According to PBE, PbSi7 [I-42m] has an elastic constant C44 of 61.53 GPa, a Poisson's ratio (Hill average) of 0.224, a longitudinal speed of sound in a polycrystal of 6.175 km/s, a transverse speed of sound in a polycrystal of 3.682 km/s and an elastic Debye temperature of 430.3 K.